According to rev-vdW-DF2, a neutral La vacancy defect (8-fold site) in trigonal La2Pt3PdSn2 intermetallic in P3m1 (32-atom cell, from the pure elements) (remark: doubtful: it includes the strain energy of another functional's geometry) has a ΔE_f of 4.36 eV.

At the DFT-r2SCAN level, a neutral Cs vacancy defect in trigonal cesium iridium palladium oxide (Cs2IrPdO6) in P-3m1 (30-atom cell, from the pure elements) (remark: not the ground state) shows a ΔE_f of 5.02 eV.

At the DFT (LDA) level, a neutral Na-on-Ba antisite in NaBa3SbO6 in R-3c (44-atom cell, from the pure elements) (remark: doubtful: it includes the strain energy of another functional's geometry) shows a ΔE_f of 4.73 eV.

According to DFT-r2SCAN, a neutral Zn vacancy defect (site 2 of 4) in trigonal Ta3MoZn8 intermetallic in P3m1 (36-atom cell, from the pure elements) has a ΔE_f of 2.09 eV.